Computed values

the aqueous half-reaction [MoOCl(OH)3(H2O)]⁻ + e⁻ ⇌ [MoCl(OH)5]²⁻ was studied in PBE0-D3(BJ)/SMD//B3LYP-D4 with 12 explicit outer waters (remark: the method's mean absolute error on like measurements is 0.19 V), where its standard reduction potential on the SHE scale equals -0.63 V.
Within LC-ωPBE-D3(BJ)/SMD//B3LYP-D4 with no outer waters, the aqueous half-reaction [Au(OH)3(H2O)] + 2 H⁺ + 2 e⁻ ⇌ [Au(OH)(H2O)] + 2 H2O (remark: the same calculation in ωB97M-V/SMD missed its lab check; the method's mean absolute error on like measurements is 0.44 V) is found to have a standard reduction potential on the SHE scale of 1.29 V.
the aqueous half-reaction [MoO2F3(H2O)]⁻ + e⁻ ⇌ [MoOF3(OH)2]²⁻ was studied in PBE0-D3(BJ)/SMD//B3LYP-D4 with no outer waters and a literature proton hydration energy (remark: the same calculation in ωB97M-V/SMD missed its lab check; the method's mean absolute error on like measurements is 0.38 V), where its standard reduction potential on the SHE scale equals -0.55 V.
Within PBE0-D3(BJ)/SMD//B3LYP-D4 with 12 explicit outer waters, the aqueous half-reaction [Fe(OH)4]⁻ + e⁻ ⇌ [Fe(OH)4]²⁻ (remark: the method's mean absolute error on like measurements is 0.19 V) is found to have a standard reduction potential on the SHE scale of -0.46 V.
the aqueous half-reaction [Co(NH3)(H2O)5]³⁺ + e⁻ ⇌ [Co(NH3)(H2O)5]²⁺ was studied in LC-ωPBE-D3(BJ)/SMD//B3LYP-D4 with no outer waters and a literature proton hydration energy (remark: the same calculation in ωB97M-V/SMD missed its lab check; the method's mean absolute error on like measurements is 0.44 V), where its standard reduction potential on the SHE scale equals 2.30 V.
the aqueous half-reaction [CrO3Cl]⁻ + 2 H2O + 3 H⁺ + 3 e⁻ ⇌ [CrCl(OH)3(H2O)2]⁻ was studied in r2SCAN-D4/SMD//B3LYP-D4 with 12 explicit outer waters (remark: the method's mean absolute error on like measurements is 0.30 V), where its standard reduction potential on the SHE scale equals 0.83 V.
the aqueous half-reaction [RuF4(H2O)2] + e⁻ ⇌ [RuF4(H2O)2]⁻ was studied in ωB97M-V/SMD//B3LYP-D4 with no outer waters and a literature proton hydration energy (remark: this method missed its lab check; the method's mean absolute error on like measurements is 0.49 V), where its standard reduction potential on the SHE scale equals 0.95 V.
the reduction half-cell [AuCl2(H2O)2]⁺ + 2 e⁻ ⇌ [AuCl2]⁻ + 2 H2O (aqueous) was studied in r2SCAN-D4/SMD//B3LYP-D4 with no outer waters and a literature proton hydration energy (remark: the same calculation in ωB97M-V/SMD missed its lab check; the method's mean absolute error on like measurements is 0.26 V), where its standard reduction potential on the SHE scale equals 1.47 V.
Within LC-ωPBE-D3(BJ)/SMD//B3LYP-D4 with no outer waters and a literature proton hydration energy, the aqueous half-reaction [Ce(C2H5NO2)(OH)(H2O)5]³⁺ + H2O + e⁻ ⇌ [Ce(C2H4NO2)(H2O)7]²⁺ (ligand, in any protonation state: glycinate) (remark: the same calculation in ωB97M-V/SMD missed its lab check; the method's mean absolute error on like measurements is 0.44 V) is found to have a standard reduction potential on the SHE scale of 1.92 V.
Within ωB97M-V/C-PCM//B3LYP-D4 with no outer waters and a literature proton hydration energy, the aqueous half-reaction [Cu(N2H4)(H2O)5]²⁺ + e⁻ ⇌ [Cu(N2H4)(H2O)2]⁺ + 3 H2O (ligand, in any protonation state: hydrazine) (remark: the same calculation in ωB97M-V/SMD missed its lab check) is found to have a standard reduction potential on the SHE scale of 0.74 V.
the aqueous half-reaction [Co(CH2N5)(H2O)5]²⁺ + e⁻ ⇌ [Co(CH2N5)(H2O)5]⁺ (ligand, in any protonation state: 5-aminotetrazolate) was studied in LC-ωPBE-D3(BJ)/SMD//B3LYP-D4 with no outer waters and a literature proton hydration energy (remark: the same calculation in ωB97M-V/SMD missed its lab check; the method's mean absolute error on like measurements is 0.44 V; a ligand is largely a radical, so the oxidation state is only formal), where its standard reduction potential on the SHE scale equals 1.54 V.
the aqueous half-reaction [RuO2(OH)(H2O)2]⁺ + H2O + 2 e⁻ ⇌ [Ru(OH)5(H2O)]⁻ was studied in ωB97M-V/SMD//B3LYP-D4 with 12 explicit outer waters (remark: the method's mean absolute error on like measurements is 0.19 V; a closed shell was kept, though an open one is lower), where its standard reduction potential on the SHE scale equals 1.20 V.